Simulation summary

1. reactant complex of the gas-phase oxygen transfer Cu(hfac) + N2O → CuO(hfac) + N2, singlet; hfac: hexafluoroacetylacetonate: ωB97X-D3(BJ) length of the N–O bond that is cleaved in the reaction 1.17 Å, Mayer bond index of the N-O bond that the reaction cleaves 1.87, Cu-O bond distance (bond that forms during the reaction) 4.19 Å, Mayer bond order of the Cu–O bond formed in the reaction 0.02
2. hexagonal lanthanum(III) oxide (P3̄m1), Si_{La}–Ge_{La}, charge state 0: r2SCAN meta-GGA Bader atomic charge at a single O site (distance to defect centre: 4.0 Å) -1.40 e, Bader atomic charge at a single O site (distance to defect centre: 4.4 Å) -1.39 e, Bader atomic charge at a single O site (distance to defect centre: 4.5 Å) -1.40 e, Bader atomic charge at a single O site (distance to defect centre: 4.7 Å) -1.37 e, q_Bader(La) averaged over 2 atoms 4.8 Å from the defect center 2.09 e, Bader atomic charge at a single O site (distance to defect centre: 5.6 Å) -1.40 e
3. InAlP₂ (P-4m2) with 1.56% of the P sites occupied by S (3.4×10²⁰ cm⁻³), long-range-ordered alloy, regularly spaced neutral dopants, constrained to the pristine r2SCAN cell, no SO coupling: LAK on r²SCAN geometries (remark: the same calculation in HSE06 missed its lab check) optical mass m_opt of the unperturbed host bands filled to the same electron concentration 0.452 m_0, unscreened free-carrier plasma energy from rigid filling of the undoped host's conduction bands to the same electron concentration 1.02 eV
4. Cu(P(CH3)3)(acac) adsorbed on Al-terminated θ-CuAl2(001) precovered with 5.5 C2H5 per nm², 1.83 nm² cell, acac: acetylacetonate: optB88-vdW//rev-vdW-DF2 (remark: the same calculation in rev-vdW-DF2 missed its lab check on clean surfaces; the surface itself rearranges; an adsorbed state may be short-lived; it may split as it lands) adsorbate binding energy (negative = attractive) -1.11 eV
5. diamond cubic elemental silicon (Fd3̄m), S_{Si}–S_{Si}, M_tot = 0 μ_B at q = +2, M_tot = 1 μ_B at q = +1: HISS (remark: this method missed its lab check) (2+/+) charge transition level above the VBM 1.07 eV, (2+/+) charge transition level below the CBM 0.35 eV
6. first reaction intermediate as aqueous H₂O₂ oxidizes the Ga-P bond of Ga(OH)₂(H₂O)-PH₂ (a GaP cluster model), 1 further explicit water, etchant at 1 mol/L, multistep oxidation; at this point: with the bond whole and a new group other than water on the metal: B3LYP-D4/C-PCM internuclear distance of the scissile Ga–P bond to the leaving group 2.326 Å
7. β-trisilicon tetranitride, Tc_{Si} defect, charge -2, spin 1/2, about C1 symmetry, nucleus: N with 2 Si at 1.64 Å and 1 Tc at 2.05 Å, 2.05 Å from the atom with the most spin: r²SCAN on HSE06 geometries spin-up minus spin-down electron count in the atom's Voronoi cell 0.053 electrons
8. splitting of the Nb–N bond of NbO(OH)₂-NHNbO(OH)₂ (a molecular model of the oxidised surface of niobium nitride) on reaction with HF in water, explicit solvation by 3 further H2O, 1 mol dm⁻³ etchant, mechanism in which the metal first coordinates the new ligand: PBE0-D3(BJ)/SMD//B3LYP-D4 (remark: this method missed its lab check; the change with temperature is unreliable; the metal has fewer neighbors than in many solids, so may react far more easily than its film; the metal may hold too few waters; ωB97M-V's barriers on metals are below measured ones; forms with a further bridge, which can be much lower, were left out) log10 k (Eyring, per bond, k in s⁻¹, 80 °C, 1 M etchant) 8.9
9. Al(C₂H₅)₃(a) → Al(C₂H₅)₂(a) + C₂H₅(a) on Al-terminated Al₃Ti(110) with 2.9 adsorbed N(CH₃)₂ per nm², surface cell area 1.4 nm²: harmonic transition-state theory on RPBE//rev-vdW-DF2 (remark: any barrier to entering the layer is left out; may be too fast, as any rise to the separated fragments isn't counted) common logarithm of the reaction probability per surface collision from the gas phase at 300 °C, layer blocking not included -23.1
10. amorphous indium gallium zinc oxide with an atomic ratio of In:Ga:Zn = 1:2:1, Zn atom (bonded to 4 O; 2.76 Å from the defect) at an O vacancy holding one H (charge +1; as H on metal; the missing O was bonded to 1 In and 2 Ga; nearest metals Ga at 1.8 Å, In at 2.3 Å, Zn at 2.8 Å, Zn at 2.8 Å and Zn at 3.1 Å): LAK on r²SCAN geometries (remark: such values missed their lab check; a learned potential made the glass) nuclear quadrupole coupling constant C_Q of ⁶⁷Zn -16.3 MHz
11. CF2 adsorbed on Ge(111), with one Cl on each top Ge atom, coverage 0.80 per nm², intact: HSE06-D3//r²SCAN+rVV10 (remark: not checked against measurements; at best metastable, as a reacted form is lower in r2SCAN+rVV10) electronic adsorption energy ΔE_ads, exothermic negative -0.11 eV
12. alpha-Al2O3 (R-3c), N on O's site next to Zn on Al's site, charge 0, spin 1, about C1 symmetry, nucleus: Al with 5 O at 1.84 to 1.97 Å and 1 N at 1.90 Å, 1.9 Å from the atom with the most spin: DD-PBE0 on HSE06 geometries ²⁷Al C_Q -4.30 MHz, spin-up minus spin-down electron count in the atom's Voronoi cell -0.004 electrons
13. gas-phase abstraction from Ga(C₂H₅)₃ by atomic bromine to form Ga(C₂H₄)(C₂H₅)₂ and HBr: ωB97M-V//ωB97X-D3(BJ) enthalpy change of the reaction at 298 K 14.0 kJ/mol, Δ_rG(100 °C, 1 bar) 5.5 kJ/mol, Δ_rG(200 °C, 1 bar) 2.4 kJ/mol, Δ_rG(300 °C, 1 bar) -1.0 kJ/mol, Δ_rG(400 °C, 1 bar) -4.4 kJ/mol
14. overlayer of Al₂O₃ on (001)-oriented In₀.₅Ga₀.₅As terminated by arsenic atoms, added S atom (bonded to 1 Ga at 2.28 Å and 1 In at 2.46 Å with an angle of 110°; 1.0 Å into the In0.5Ga0.5As from the interface) at an As dangling bond (backed by one As, one Ga and one In) with S in place of the As (charge -2; 1.0 Å into the In0.5Ga0.5As from the interface) in a stack: HSE06 ΔSCF (remark: atoms' shifts narrowly missed their lab check; one small model of the interface; the alloy is an ordered stand-in; includes a wider rearrangement of the stack) S 2p3/2 BE referenced to the In₀.₅Ga₀.₅As VBM (calibrated to a single experimental peak) 160.00 eV
15. gas-phase protolysis Ti(CH₃CH(CH₃)O)4 + HCOOH → Ti(CH₃CH(CH₃)O)3(HCOO) + CH₃CH(CH₃)OH: r²SCAN-D4//ωB97X-D3(BJ) (remark: the same calculation in ωB97M-V missed its lab check on transition metals' reaction enthalpies) enthalpy change of the reaction at 298 K -9.0 kJ/mol
16. layered hexagonal (held flat) AlN with Be on 12.5% of the cation sites and Ti on 12.5% of the cation sites, stress-free, one quasi-random Al36Be6Ti6N48 cell: DFT-LDA (remark: not checked against measurements) energy relative to the wurtzite phase 109.2 meV per formula unit